compound & case & theory & remark & result \\
\hline
reaction NiCp(NO)* + H* → Ni(NO)* + CpH* on Ni-terminated δ-Ni2Si(100) (axes b < a < c) precovered with 7.6 H per nm² & A = 1.05 nm² & optB88-vdW//rev-vdW-DF2 & the same calculation in rev-vdW-DF2 missed its lab check on clean surfaces' barriers; the layer rearranges into a higher form than its reference, and a lower one may exist; the surface itself rearranges; the barrier may be too low, as DFT didn't follow the whole path; DFT didn't follow the whole path & activation barrier from reactants adsorbed at infinite separation 0.89 eV \\
reaction TaHCp2(NH)* + H* → TaCp2(NH)* + H2* on N-terminated ε-TaN(10-11) & - & RPBE//rev-vdW-DF2 & the barrier may be far too high, as the path may not begin at the reactant's lowest pose; the path's real top is probably higher; probably too high; only an estimate, as no saddle converged; a reactant or product has no intact minimum & activation barrier from reactants adsorbed at infinite separation 1.42 eV \\
Ni(tmeda)Cl$_{2}$* + Al(C$_{2}$H$_{5}$)$_{3}$* → Ni(tmeda)Cl* + Al(C$_{2}$H$_{5}$)$_{3}$Cl* on NiAl(100) (Al-terminated) & tmeda: tetramethylethylenediamine & rev-vdW-DF2 & this method missed its lab check; the barrier may be far too high, as the path may not begin at the reactant's lowest pose & activation barrier from reactants adsorbed at infinite separation 0.75 eV \\
the reaction Rh(CH2CHCH2)(CO)2* + O* → Rh(CH2CHCH2)(CO)* + CO2* on Rh(211) precovered with 7.5 O per nm² & 1.07 nm² cell & rev-vdW-DF2 & this method missed its lab check on clean surfaces' barriers; the layer rearranges into a higher form than its reference, and a lower one may exist; the barrier may be too low, as DFT didn't follow the whole path; DFT didn't follow the whole path & activation barrier from reactants adsorbed at infinite separation 1.34 eV \\
elementary step Ru(acac)3* + O* → Ru(acac)2* + CH$_{3}$C(O)$_{2}$CHC(CH$_{3}$)O* (acac = acetylacetonate) on Ru(10$\bar{1}$1) & acac: acetylacetonate & RPBE//rev-vdW-DF2 & close to its periodic image, so may depend on the cell's size; the saddle is only one stage's, and another may be higher; the barrier may be far too high, as the path may not begin at the reactant's lowest pose; DFT didn't follow the whole path & activation barrier from reactants adsorbed at infinite separation 1.62 eV \\
reaction AlCl* + H* → Al* + HCl* on Al/Cu-terminated θ-CuAl2(101) & - & rev-vdW-DF2 & this method missed its lab check & activation barrier from reactants adsorbed at infinite separation 1.67 eV \\
surface reaction between Zn(C$_{2}$H$_{5}$)$_{2}$F* and WOF$_{3}$* giving WO(C$_{2}$H$_{5}$)F$_{3}$* and Zn(C$_{2}$H$_{5}$)F* on tungsten (110) & - & r2SCAN+rVV10//rev-vdW-DF2 & the same calculation in rev-vdW-DF2 missed its lab check; an adsorbate has partly split; the path's real top is probably higher; only an estimate, as no saddle converged & activation barrier from reactants adsorbed at infinite separation 0.96 eV \\
the reaction MoI4* + Si* → MoI3* + SiI* on Si-terminated tetragonal MoSi2(112) precovered with 16.9 Si per nm² & 1.24 nm² cell & optB88-vdW//rev-vdW-DF2 & the same calculation in rev-vdW-DF2 missed its lab check on clean surfaces' barriers; the surface itself rearranges; the layer rearranges into a lower form than its reference; the layer has a lower arrangement that the search missed; the barrier may be too high, as the path starts above the reactants' lowest state & activation barrier from reactants adsorbed at infinite separation 1.24 eV \\
H$_{2}$* + F* → HF* + H* step on Al/Rh-terminated RhAl(110) bearing a F precoverage of 9.9 atoms per nm² & A = 1.01 nm² & optB88-vdW//rev-vdW-DF2 & the same calculation in rev-vdW-DF2 missed its lab check on clean surfaces' barriers; the surface itself rearranges; it may split as it lands; the layer rearranges into a lower form than its reference; the layer has a lower arrangement that the search missed; the barrier may be too high, as the path starts above the reactants' lowest state; the search may have missed a lower arrangement of the layer; may include a further rebuilding of the surface; only an estimate, as no saddle converged & activation barrier from reactants adsorbed at infinite separation 1.30 eV \\
the reaction Hf(CH3)(NH2)Cp2* + H* → Hf(NH2)Cp2* + CH4* on Hf/N-terminated HfN(100) & - & optB88-vdW//rev-vdW-DF2 & the same calculation in rev-vdW-DF2 missed its lab check & activation barrier from reactants adsorbed at infinite separation 1.89 eV \\
the reaction Co(tmeda)Cl* + AlH3Cl* → CoH(tmeda)Cl* + AlH2Cl* on Al/Co-terminated CoAl(110) & tmeda: tetramethylethylenediamine & RPBE//rev-vdW-DF2 & a lower minimum lies just before the saddle; only an estimate, as no saddle converged; the top lies below the separated reactants or products & activation barrier from reactants adsorbed at infinite separation -0.10 eV \\
HCOOH* + Cl* → HCOO* + HCl* on Ir(111) (7.8 Cl/nm² precoverage) & A = 1.03 nm² & optB88-vdW//rev-vdW-DF2 & the same calculation in rev-vdW-DF2 missed its lab check on clean surfaces' barriers; the search may have missed a lower arrangement of the layer & activation barrier from reactants adsorbed at infinite separation 0.76 eV; reverse activation barrier from the separately adsorbed products 0.63 eV \\
elementary step Al(CH$_{3}$)$_{2}$(ads) + ZrBr$_{4}$(ads) → Al(CH$_{3}$)$_{2}$Br(ads) + ZrBr$_{3}$(ads) on Al-terminated D0_23 ZrAl$_{3}$(110) & - & optB88-vdW//rev-vdW-DF2 & the same calculation in rev-vdW-DF2 missed its lab check & activation barrier from reactants adsorbed at infinite separation 0.60 eV \\
the reaction H2* + Cl* → HCl* + H* on Ni/Si-terminated NiSi(010) (axes b < a < c) & - & optB88-vdW//rev-vdW-DF2 & the same calculation in rev-vdW-DF2 missed its lab check & activation barrier from reactants adsorbed at infinite separation 0.87 eV \\
CoCl$_{2}$* + H* → CoCl* + HCl* on Si-terminated CoSi$_{2}$(111) with a H precoverage of 10.8 per nm² & A = 1.12 nm² & optB88-vdW//rev-vdW-DF2 & the same calculation in rev-vdW-DF2 missed its lab check on clean surfaces' barriers; the layer rearranges into a higher form than its reference, and a lower one may exist; the barrier may be too low, as DFT didn't follow the whole path & activation barrier from reactants adsorbed at infinite separation 1.46 eV; reverse activation barrier from the separately adsorbed products 0.51 eV \\
*Al(C$_{2}$H$_{5}$)$_{3}$Cl + *Cu → *Al(C$_{2}$H$_{5}$)$_{2}$Cl + *Cu(C$_{2}$H$_{5}$) on CuAl(001) (η2, Al/Cu-terminated, cell axes b < c < a) & - & r2SCAN+rVV10//rev-vdW-DF2 & the same calculation in rev-vdW-DF2 missed its lab check; the saddle is only one stage's, and another may be higher; DFT didn't follow the whole path & activation barrier from reactants adsorbed at infinite separation 0.59 eV \\
Mo(CH$_{3}$)Cl$_{4}$* + H* -> MoCl$_{4}$* + CH$_{4}$* on Mo (111) & - & rev-vdW-DF2 & this method missed its lab check; the path may rise further; a lower minimum lies just before the saddle; only an estimate, as no saddle converged; further bonds break past the saddle; the top lies below the separated reactants or products & activation barrier from reactants adsorbed at infinite separation 0.17 eV \\
the reaction NiCl2* + H* → NiCl* + HCl* on Al-terminated Ni2Al3(10-11) & - & rev-vdW-DF2 & this method missed its lab check; the saddle is only one stage's, and another may be higher; DFT didn't follow the whole path & activation barrier from reactants adsorbed at infinite separation 2.09 eV \\
reaction Cu(hfac)(cod)* + O* → Cu(hfac)* + cyclo[CH(O)CH2CH2CHCHCH2CH2CH]* on Cu(111) & cod: 1,5-cyclooctadiene, hfac: hexafluoroacetylacetonate & rev-vdW-DF2 & this method missed its lab check; the saddle is only one stage's, and another may be higher; the barrier may be far too high, as the path may not begin at the reactant's lowest pose; DFT didn't follow the whole path & activation barrier from reactants adsorbed at infinite separation 1.18 eV \\
reaction H2* + I* → HI* + H* on Sc/Si-terminated ScSi(010) (axes c < a < b) & - & RPBE//rev-vdW-DF2 & - & activation barrier from reactants adsorbed at infinite separation 2.02 eV \\